1. a-InGaZnO₄ (low density, 5.53 g/cc), random atom, pristine: HSE06 ΔSCF on r²SCAN geometries (remark: not checked against measurements; a learned potential made the glass) core-level Ga 2p binding-energy shift (relative to its element's mean in the defect-free film, mean over 16 sites) 0.01 eV, core-level Ga 2p binding-energy shift (relative to its element's mean in the defect-free film, lowest of 16 sites) -0.73 eV, core-level Ga 2p binding-energy shift (relative to its element's mean in the defect-free film, highest of 16 sites) 0.50 eV, scatter (1σ) of the core-level Ga 2p binding-energy shift (over 16 sites) 0.31 eV, core-level Ga 2p binding-energy shift (relative to its element's mean in the defect-free film, mean over the 13 sites where it's bonded to 4 O) 0.00 eV, core-level Ga 2p binding-energy shift (relative to its element's mean in the defect-free film, mean over the 3 sites where it's bonded to 5 O) 0.02 eV